1. Ca₄GaSi₃ (space group Pmm2): DFT (r2SCAN) real part of the relative permittivity at 633 nm 7.7, imaginary part of the dielectric function at 633 nm 13
2. BaSrYCu₄O₈ (space group Amm2): DFT (r2SCAN) average Bader charge of Ba 1.56 e, average Bader charge of Sr 1.63 e, average Bader charge of Y 2.24 e, average Bader charge of Cu 1.11 e, average Bader charge of O -1.23 e
3. BaSrHfZrO₆ (space group F4̄3m): hybrid DFT (HSE06) computed minimum direct energy gap 5.00 eV, computed band gap including spin-orbit coupling 4.95 eV, computed Eg^dir (with SOC) 4.95 eV
4. NiRu₃As₆P₂ (space group P2/m): DFT (r2SCAN) partial DOS of Ni 3d states at EF per eV and Ni atom 0.61, partial DOS of Ru 4d states at EF per eV and Ru atom 0.62, partial DOS of As 4s states at EF per eV and As atom 0.052, partial DOS of As 4p states at EF per eV and As atom 0.23, partial DOS of P 3p states at EF per eV and P atom 0.16
5. CsSb₂Br₇ (space group P1̄): r2SCAN+rVV10 centroid of the occupied Br 4p PDOS (E_VBM = 0) -1.82 eV
6. Sc₄SiS₂ (space group Cmcm): DFT (r2SCAN) stiffness matrix element C11 163 GPa, stiffness matrix element C12 70.3 GPa, stiffness matrix element C13 51.8 GPa, stiffness matrix element C22 140 GPa, stiffness matrix element C23 70.9 GPa, stiffness matrix element C33 167 GPa
7. AgPt₂Se₃ (space group P3̄m1): DFT (r2SCAN) E_hull 0.0 meV atom⁻¹, atomization energy per atom 4.02 eV atom⁻¹, mass density 9.75 g/cm³, DFT+SOC formation energy -0.363 eV atom⁻¹
8. YTaCo₂ (space group P4/mmm): DFT (r2SCAN) mean atomic volume 17 Å³/atom
9. Cu₇AlSe₈ (space group C2): DFT (r2SCAN) aluminum electric field gradient (Vzz) 0.11 ×10²¹ V/m², Al quadrupolar asymmetry parameter ηQ 0.02, magnitude of the Al quadrupole coupling constant 0.404 MHz, highest Al NQR frequency 0.121 MHz
10. La2Th5O13 (space group R3m): DFT (r2SCAN) occupation n_5f per Th atom 0.6, centroid of the occupied Th 5f PDOS (E_VBM = 0) -1.43 eV, occupation n_2p per O atom 4.7, centroid of the occupied O 2p PDOS (E_VBM = 0) -1.74 eV
11. RbSr₄(BO₃)₃ (space group Ama2): DFT (r2SCAN) average Bader charge of Rb 0.84 e, average Bader charge of Sr 1.63 e, average Bader charge of B 2.38 e, average Bader charge of O -1.61 e
12. NbMn4Ir (space group F-43m): DFT (r2SCAN) mean atomic volume 14 Å³/atom
13. ZrNiPt (space group Cmcm): DFT (r2SCAN) closest Ni–Pt contact distance 2.61 Å, closest Zr–Ni contact distance 2.61 Å
14. Ca₂CdSbP (space group Cmc2₁): r2SCAN+rVV10 computed Eg^dir (with SOC) 0.86 eV
15. K₂TlPaF₈ (space group I4̄m2): r2SCAN shifted to the HSE06 gap refractive index in the long-wavelength limit 1.59, high-frequency dielectric constant 2.54, optical constant n at 589 nm 1.62, optical birefringence (λ → ∞) 0.014, birefringence value (Δn) at λ = 589 nm 0.018, Vd 35
16. TiNF (space group Pmmn): r2SCAN+rVV10 E_hull 60 meV atom⁻¹, atomization energy per atom 6.05 eV atom⁻¹, mass density 3.94 g/cm³